DFT results

formula & case & method & remark & result \\
\hline
bare (0001)-oriented cobalt surface & C atom (bonded to H, C and N, and to Co of the surface; one of 2 alike) of intact adsorbed pyrrole, adsorbed at a surface density of 1.19 × 10¹⁴ per cm² & r2SCAN+rVV10 & - & bond length d(C-H) 1.08 Å; length of the C–C bond 1.43 Å; bond length d(C-N) 1.44 Å; bond length between adsorbate C and surface Co 2.08 Å; vertical distance above the highest heavy atom of the adsorbate-free surface 2.0 Å \\
Si(100)-(2×1), with one H on each dimer atom & C atom (in CH3O2; bonded to 2 H and 2 O) of reacted HCOOH (turned into CH3O2 (with H from the slab, on Si)), coverage 0.85 per nm² & r2SCAN+rVV10 & other products may be lower & bond length d(C-H) 1.09 Å; shortest C–O bond length 1.40 Å; largest bond length d(C–O) 1.41 Å; vertical distance above the highest heavy atom of the adsorbate-free surface 2.3 Å \\
bare NiAl (110) substrate & C atom (bonded to 3 H and C; one of 3 alike) of intact adsorbed tBuNH2, adsorbed at a surface density of 1.08 × 10¹⁴ per cm² & r2SCAN+rVV10 & - & bond length d(C-H) 1.09 Å; length of the C–C bond 1.52 Å; vertical distance above the highest heavy atom of the adsorbate-free surface 3.4 Å \\
Ru(0001)-p(2×2)-O (θ = 1/4, hcp sites) & C atom (bonded to H and 2 N; C-N 1.34 Å) of intact adsorbed 1,2,4-triazole, adsorbed at a surface density of 0.99 × 10¹⁴ per cm² & r2SCAN+rVV10 & - & bond length d(C-H) 1.08 Å; vertical distance above the highest heavy atom of the adsorbate-free surface 1.9 Å \\
(101) face of alpha-cristobalite SiO$_{2}$ with 2.4 O-bound trimethylsilyl groups and 2.4 OH groups per square nanometre & surface C atom (bonded to 3 H, and to F of the adsorbate; 0.9 Å below the adsorbate-free surface's top heavy atom) beside reacted F2 (split into F (on Si) and CH3F (with CH3 from the slab, with no bond to the surface)), adsorbed at a surface density of 0.61 × 10¹⁴ per cm² & r2SCAN+rVV10 & one of several forms of this termination; other products may be lower & bond length d(C-H) 1.09 Å; C–F bond length to the adsorbate 1.41 Å \\
β-Si3N4(0001) with 6.0 NH2 and 6.0 NH per nm² & C atom (bonded to 2 H, O and C; one of 4 alike) of intact adsorbed Hf(OEt)4, coverage 0.67 per nm² & r2SCAN+rVV10 & - & bond length d(C-H) 1.10 Å; bond length d(C-O) 1.41 Å; length of the C–C bond 1.52 Å; vertical distance above the highest heavy atom of the adsorbate-free surface 2.3 Å \\
amorphous HfO2 with 6.7 OH per nm² & C atom (in C3H7Cl2Si; bonded to 3 H and C) of reacted Si(nPr)Cl3 (split into C3H7Cl2Si (on O) and Cl (on Hf)), coverage 0.84 per nm² & r2SCAN+rVV10 & one small patch, and a learned potential made the glass; other products may be lower & bond length d(C-H) 1.09 Å; length of the C–C bond 1.52 Å; vertical distance above the highest heavy atom of the adsorbate-free surface 5.5 Å \\
bare Mo(110) & C atom (bonded to 3 H and C; one of 2 alike) of intact adsorbed SiMe3(NEt2), coverage 0.89 per nm² & r2SCAN+rVV10 & - & bond length d(C-H) 1.09 Å; length of the C–C bond 1.52 Å; vertical distance above the highest heavy atom of the adsorbate-free surface 4.1 Å \\
bare RuAl (110) substrate & C atom (bonded to H, 2 C and Ru, and to Ru of the surface) of intact adsorbed Ru(EtCp)2, adsorbed at a surface density of 1.00 × 10¹⁴ per cm² & r2SCAN+rVV10 & partly dissociated, with a bond stretched by over 18%; at best metastable, as a reacted form is lower & bond length d(C-H) 1.15 Å; length of the C–C bond 1.45 Å; bond length d(C-Ru) 2.17 Å; bond length between adsorbate C and surface Ru 2.24 Å; vertical distance above the highest heavy atom of the adsorbate-free surface 2.3 Å \\
bare Ir(111) & C atom (in C9H15Pt; bonded to 2 H and C, and to Ir of the surface) of the adsorbed product of the step Pt(MeCp)Me3 → C9H15Pt* + H* (Pt(MeCp)Me3 dissociates at a C-H bond of the ring's methyl), coverage 0.98 per nm² & r2SCAN+rVV10 & the product may have lower forms & bond length d(C-H) 1.09 Å; length of the C–C bond 1.45 Å; bond length between adsorbate C and surface Ir 2.12 Å; vertical distance above the highest heavy atom of the adsorbate-free surface 2.2 Å \\
gaseous N,N'-diisopropylformamidine (HiPr-fmd) & C atom (bonded to H and 2 N), isolated gas-phase molecule & r2SCAN+rVV10 & - & bond length d(C-H) 1.10 Å; shortest C–N bond length 1.27 Å; largest bond length d(C–N) 1.36 Å \\
(10$\bar{1}$0) surface of AlN with one NH$_{2}$ group bound to each outermost aluminum atom and one hydrogen atom to each outermost nitrogen atom & C atom (in C9H24HfN3; bonded to 2 H, N and C; one of 3 alike) of the adsorbed product of the step N-H* + Hf(NEtMe)4 → N-Hf(NEtMe)3* + HNEtMe, adsorbed at a surface density of 1.08 × 10¹⁴ per cm² & r2SCAN+rVV10 & the product may have lower forms & bond length d(C-H) 1.10 Å; bond length d(C-N) 1.46 Å; length of the C–C bond 1.53 Å; vertical distance above the highest heavy atom of the adsorbate-free surface 1.7 Å \\